DFT results

When Sr5Mg3 (P63/mcm, no. 193) is calculated with r²SCAN, the net magnetic moment μ is 0.00 μB/atom.
When SrCuSb (P63/mmc, no. 194) is calculated with GW (G0W0@HSE06), the renormalisation factor Z at the valence-band maximum is 0.78 and the CBM quasiparticle weight Z is 0.79.
When RbMn(SeO4)2 (P-1) is calculated with r²SCAN, the hole mass 2° off [1−10] is 2.0 m_0 and the hole mass 5° off [110] is 49 m_0.
We ran HSE on Na2Sc2TcO6 (C2/m, no. 12) and found that its calculated electronic band gap is 3.52 eV.
We ran r²SCAN on TaP2O7 (P21, no. 4) and found that its mh* (∥ b) is 6.2 m_0, its hole mass 9° off [101] is 8.1 m_0 and its hole mass 10° off [10−1] is 16 m_0.
When ScHfZr (I4mm) is calculated with r²SCAN, the CIE L* is 76, the CIELAB a* is 5, the CIELAB yellow-blue coordinate b* is 1 and the chroma in the CIE L*a*b* colour space is 5.
When MgCu5Al2 (P4/mmm, no. 123) is calculated with r²SCAN, the average interband ε₂ between 800 and 2500 nm is 8.4.
We ran r²SCAN on KNd(SO4)2·H2O (P21/c, no. 14) and found that its electron DOS effective mass is 0.73 m_0, its 300 K effective density of conduction-band states NC is 1.6e+19 per cm³, its energy separation between the two lowest conduction bands is 0.23 eV, its effective mass of a hole (m*h) is 18 m_0, its hole DOS mass mdh is 12 m_0 and its effective DOS Nv (T = 300 K) is 1e+21 per cm³.
When 155Gd Mössbauer spectroscopy of RbGdS2 (R-3m, no. 166) is calculated with r2SCAN+rVV10, the δ(Gd) relative to the SmPd3 source is 0.51 mm/s, the nuclear quadrupole coupling constant of gadolinium is 2.24 mm/s, the Vzz(Gd) is 5.09 ×10²¹ V/m² and the asymmetry parameter η of the Gd EFG tensor is 0.01.
When SrCa2Ag6 (P6/mmm, no. 191) is calculated with r²SCAN, the plasma energy is 5.30 eV, the Fermi velocity vF (rms) is 8.73 ×10⁵ m/s, the interconnect figure of merit ρλ is 15.9 ×10⁻¹⁶ Ω m², the smallest principal plasma frequency is 4.44 eV, the maximum Drude plasma frequency is 5.68 eV and the ρλ along the most favorable axis is 14.0 ×10⁻¹⁶ Ω m².
When Ca3Ir2Si3 (Cmcm) is calculated with r²SCAN, the absorption cross section per particle volume (C_abs/V) for a small sphere immersed in water, 400 to 700 nm is 23 μm²/μm³ and the absorption cross section per particle volume (C_abs/V) for a small sphere immersed in water, 700 to 1350 nm is 8.4 μm²/μm³.
When Sr2AuGe2Si (Fmmm, no. 69) is calculated with r²SCAN, the average interband ε₂ between 800 and 2500 nm is 19.
When Nb3W2Mo2 (R-3m, no. 166) is calculated with r²SCAN, the Nb 4d orbital occupancy per atom is 4.2, the Nb 4d-band center vs. EF (occupied states) is -2.13 eV, the W 5d orbital occupancy per atom is 4.8, the W 5d-band center vs. EF (occupied states) is -2.34 eV, the Mo 4d orbital occupancy per atom is 5.2 and the Mo 4d-band center vs. EF (occupied states) is -2.30 eV.
When HfTeSe4 (C2/m, no. 12) is calculated with r2SCAN+rVV10, the dNN(Hf–Se) is 2.69 angstrom and the dNN(Te–Se) is 2.78 angstrom.
We ran r²SCAN on BaSrLaBiO6 (P-1) and found that its dNN(Bi–O) is 2.11 angstrom, its dNN(La–O) is 2.35 angstrom, its dNN(Sr–O) is 2.55 angstrom and its dNN(Ba–O) is 2.67 angstrom.
When RbKPoSe4 (Cm, no. 8) is calculated with r2SCAN+rVV10, the me* is 0.46 m_0.